Calculated properties

At the r2SCAN level, Cu at an interstitial site (Cu_i) in polar orthorhombic zirconium dioxide (remark: this charge state isn't settled) shows a Bader charge of the Cu atom (defect charge -2) of -0.10 e and a Bader charge of the Cu atom (defect charge -3) of -0.27 e.
According to r²SCAN+rVV10, a top Cu atom (originally bonded to 4 Cl) carrying 2 C2H5 (the surface has 2 Cl fewer) on CuCl2(001) (1.67 nm² cell) (remark: a lower magnetic state may exist; a state may be metastable; an electron also moves, which the equation doesn't show; its electronic state is in doubt) has a Bader charge of the Cu atom of 0.74 e, a total Bader charge of the ligands of -0.09 e, an outward displacement of the Cu atom of 0.68 Å, a length of the Cu atom's shortest bond to the surface of 2.36 Å and a number of the Cu atom's remaining bonds to the surface of 2.